DFT results

According to r²SCAN, the (10-110) face of Ti5C4N (R-3m, #166) (Ti5C4N-terminated, with Ti5C4N beneath) has an outward shift δz of outer C atoms with respect to mid-slab of 0.03 angstrom and an outward shift δz of outer N atoms with respect to mid-slab of -0.06 angstrom.